Simulation summary

We ran r2SCAN+rVV10//rev-vdW-DF2 on the reaction BHI* → BH* + I* on Mo(110) (remark: the same calculation in rev-vdW-DF2 missed its lab check; no saddle, as the path falls straight to the products; the top lies below the separated reactants or products) and found that its energy of the highest point on the proposed path relative to the adsorbed reactant is -0.01 eV. When Ru(cyclo-C(CH2CH3)CCHCHCH)* → Ru* + cyclo-C(CH2CH3)CCHCHCH* on Ru(10-15) is calculated with RPBE//rev-vdW-DF2 (remark: no saddle, and the path may rise further), the energy of the highest point on the proposed path relative to the adsorbed reactant is 0.53 eV.